Simulation summary

| crystal | symmetry | theory | energy of formation [eV per atom] |
|---|---|---|---|
| Pt2S3Se | C2/m | r2SCAN+D3(BJ) | -0.47 |